DFT results

Calculations on Mg$_{2}$ZnCd$_{2}$HgTe$_{6}$ (Cm) with Hartree-Fock (remark: doubtful: it includes the strain energy of another functional's geometry) yield an excess enthalpy over a mechanical mixture of Cm Mg$_{3}$Cd$_{2}$HgTe$_{6}$ and Cm Zn$_{3}$Cd$_{2}$HgTe$_{6}$ of 1.569 meV/atom.